crystal	symmetry	theory	density [g/cm³]	mean distance to the nearest neighbour [Å]	lattice constant a [Å]	lattice constant b [Å]	lattice constant c [Å]	β of the conventional cell [°]
NbW3S5Te3	Cm, monoclinic	PBE+D3(BJ)	8.088	2.492	26.64	3.262	5.692	99.58